crystal & functional & energy relative to the starting structure [eV] \\
\hline
Si: the Si(001) surface with 1 Al and 2 O added, structure 8b07bf & DFT (r2SCAN) & -2.42 \\